Calculated properties

HSE06 gives Si_In with added H near the a-HfO₂/a-In₂O₃ interface (3.1 Å into the a-In₂O₃ from interface 1) (remark: one site in one model; includes a wider rearrangement of the stack; not checked against measurements) a H binding energy relative to interstitial H 4.9 Å into a-In₂O₃, positive if bound, EF at the VBM of a-In₂O₃ of -0.26 eV, a binding energy relative to interstitial H 4.9 Å into amorphous In₂O₃, bound positive, midgap Fermi level of amorphous In₂O₃ of -0.26 eV and an Eb (positive if bound) vs. interstitial H 4.9 Å into amorphous In₂O₃, EF at the conduction band minimum of amorphous In₂O₃ of -0.43 eV.